DFT results

## gas-phase ion-pair formation e⁻ + IrCp(N2) → Ir(N2)⁺ + Cp⁻ + e⁻
r²SCAN-D4//ωB97X-D3(BJ) results
remark: not checked against measurements
thermochemical threshold energy at 0 K: 10.43 eV

## reaction RuCp2* → Ru(cyclo[CCHCHCHCH])(Cp)* + H* on Ru(0001) precovered with 3.8 NH per nm², 1.59 nm² surface supercell
r²SCAN+rVV10//rev-vdW-DF2 results
remark: the same calculation in rev-vdW-DF2 missed its lab check on clean surfaces' barriers; any barrier to entering the layer is left out
energy of the transition state relative to the gas-phase reactant: -0.58 eV

## amorphous In2O3, O atom (bonded to 4 In; 3.99 Å from the defect) at an O vacancy (charge 0; the missing O was bonded to 3 In; nearest metals In at 1.5 Å, In at 1.8 Å, In at 3.0 Å, In at 3.6 Å and In at 3.7 Å)
r2SCAN results
remark: such values missed their lab check; a learned potential made the glass
quadrupole coupling C_Q of ¹⁷O: -3.11 MHz
field-gradient asymmetry η: 0.50

## bare (111)-oriented aluminum surface, Mo atom (in Cl2MoO; bonded to O and 2 Cl, and to 3 Al of the surface) of the adsorbed product of the step MoO2Cl2 → MoOCl2* + O*, adsorption density 0.91 nm⁻²
RPBE ΔSCF on r²SCAN+rVV10 geometries results
remark: its lab check passed, but had no case like this; its calibration, in a metal, may not carry over; the product may have lower forms; about the mean of a spin-split line; less sure for a transition metal in a compound
core-level Mo 3d5/2 binding energy (from the Fermi level, calibrated to one measured line): 228.22 eV

## Pd2Ta (Immm)
r²SCAN + SOC results
remark: not checked against measurements
ballistic conductance per area (across the (111) plane): 0.873 ×10¹⁵ S/m²
ballistic conductance per area (mean over all planes): 0.772 ×10¹⁵ S/m²

## the Σ25 (534)[11-2] symmetric tilt grain boundary in CsCl-type IrAl
PBEsol results
remark: not checked against measurements
grain boundary energy: 1.554 J/m²

## tantalum arsenide (TaAs) (I41md), isolated [110] wire in vacuum, 0.6 nm in diameter,, 8-atom Ta4As4 repeat unit
RPBE on rescaled r²SCAN geometries results
remark: not checked against measurements; partly reconstructed from the ideal cut
excess energy over the bulk crystal (0 K): 0.518 eV/atom
excess energy per nominal surface area (0 K): 0.71 J/m²

## amorphous In-Ga-Zn oxide (In:Ga:Zn = 2:2:1), In atom (bonded to 6 O; 3.86 Å from the defect) at interstitial H (charge +1; as a hydroxyl; nearest metals Ga at 2.4 Å, Ga at 2.4 Å, In at 2.9 Å, In at 3.1 Å and Ga at 3.1 Å)
LAK on r²SCAN geometries results
remark: such values missed their lab check, which had only other elements; a learned potential made the glass
quadrupole coupling C_Q of ¹¹⁵In: 122 MHz

## gas-phase reaction PF3 → PF2 + F
CCSD(T)//PBE0-D3(BJ) results
reaction enthalpy at 298 K: 546.3 kJ/mol

## a free-standing (101) film of 6 cation layers cut from rutile (P42/mnm) TiO2, at +2% biaxial strain, bare
LDA on r²SCAN+rVV10 geometries results
remark: not checked against measurements
surface energy (mean of both faces, relative to the equally strained crystal): 1.3 J/m²
magnitude of the difference between its faces' vacuum levels: 0.01 eV

## gaseous RuF4, name: ruthenium tetrafluoride
PBE0-D3(BJ)//ωB97X-D3(BJ) results
remark: not checked against measurements; a ground state's spin is unsure
adiabatic ionization energy: 11.61 eV

## conversion of adsorbed Co(tmeda)Cl2 and adsorbed AlH2 to adsorbed Co(tmeda)Cl and adsorbed AlH2Cl on the Al/Co termination of CoAl(110), tmeda: tetramethylethylenediamine
harmonic transition-state theory on RPBE//rev-vdW-DF2 results
remark: may include the slab's own magnetism; only an estimate, as no saddle converged; further bonds break past the saddle
log10 of the forward rate constant in s⁻¹ (200 °C, per site at unit coverages): 4.8
log10 of the forward rate constant in s⁻¹ (300 °C, per site at unit coverages): 6.2
log10 of the forward rate constant in s⁻¹ (400 °C, per site at unit coverages): 7.2
log10 of the backward rate constant in s⁻¹ (300 °C, per site at unit coverages): -8.3

## bare non-crystalline InGaZnO4, surface O atom (bonded to H, Zn, In and Ga; donating an H bond to O; 1.9 Å below the adsorbate-free surface's top heavy atom) beside reacted H2O (split into OH (on Ga and In) and H (on O)), adsorption density 0.86 nm⁻²
r²SCAN on r²SCAN+rVV10 geometries results
remark: one small patch, and a learned potential made the glass; other products may be lower
Bader charge of O (ground state): -1.40 e
Bader charge of O (with the core hole, counting its charge): -0.90 e

## NiAl(110), terrace coverage 1.1 F/nm², etch step *Ni + *F → NiF(g) (the Ni is an adatom, and takes F from the terrace), surface unit cell of 0.92 nm²
r²SCAN+rVV10 results
remark: another form of the site takes a further ligand with no barrier
zero-point correction to the activation barrier: -0.01 eV

## H2O adsorbed on Si(110), with one H on each top Si atom, coverage 0.80 per nm², intact
RPBE-D3//r²SCAN+rVV10 results
remark: not checked against measurements
adsorption energy (negative if bound): -0.12 eV

## elementary step cyclo[CH2CH2CHCHCH2CHCHCH]* ⟶ cyclo[CH2CHCHCHCH2CHCHCH]* + H* on the Al-terminated (001) facet of θ-phase CuAl2
rev-vdW-DF2 results
remark: this method missed its lab check
activation barrier from the adsorbed reactant: 1.21 eV